Calculated properties

Within SOGGA, the (110) surface of Fe4Pt3Ni (P4/mmm) (3.8 Å film) is found to have a calculated band gap of 0.00 eV. Within HSE03, In5Te2SeS2 (11-20) (R-3m, #166) (8.3 Å thick film) is found to have a calculated band gap of 0.00 eV. Co3Ge2 (10-11) (R-3m, #166) (4.2 Å thick film) was studied in DFT-LDA, where its calculated band gap equals 0.00 eV. MgHf5Ir6 (Immm, #71) was studied in OFR2, where its calculated band gap equals 0.00 eV. Within WC, Mg6RhAg2 (0001) (P-3m1, #164) (8.7 Å thick film) is found to have a calculated band gap of 0.00 eV. Within TASK, MnAl4 (I4/m, #87) is found to have a calculated band gap of 0.00 eV. Within HSE, MgGa2GeO6 (110) (C2/c, #15) (12.9 Å thick film) is found to have a calculated band gap of 4.11 eV. LaCrAs2 (11-20) (R-3m, #166) (8.0 Å thick film) was studied in PBEsol+DMFT, where its calculated band gap equals 0.00 eV. Within HISS, the (110) surface of RbBi2Br7 (P-1) (12.7 Å film) is found to have a calculated band gap of 3.48 eV. Within rev-vdW-DF2, Nb2Ir2In (100) (P4/mbm, #127) (11.5 Å thick film) is found to have a calculated band gap of 0.00 eV. FeIr3Ga2 (101) (P4/mmm, #123) (5.7 Å thick film) was studied in optB88-vdW, where its calculated band gap equals 0.00 eV. Within r²SCAN+rVV10, NbPt2Se2STe3 (Cm, #8) is found to have a calculated band gap of 0.00 eV. Within r²SCAN+SOC, TiIrAu (100) (C2/m, #12) (17.4 Å thick film) is found to have a calculated band gap of 0.00 eV. Within DFT-LDA, UPt3 (10-10) (P63/mmc, #194) (9.8 Å thick film) is found to have a calculated band gap of 0.00 eV. When bulk UPt3 (P63/mmc) is measured, the band gap is 0 eV (a metal, no gap). Sr2YS3 (10-10) (P-3m1, #164) (10.5 Å thick film) was studied in r²SCAN, where its calculated band gap equals 0.00 eV. Within r²SCAN, LaScNiP2 (10-10) (P63mc, #186) (10.4 Å thick film) is found to have a calculated band gap of 0.00 eV.